DFT results

Compound & Space group & Theory & Bulk elastic modulus [GPa] \\
\hline
Ta$_2$HfB$_2$C$_2$ & #187 & r2SCAN & 300 \\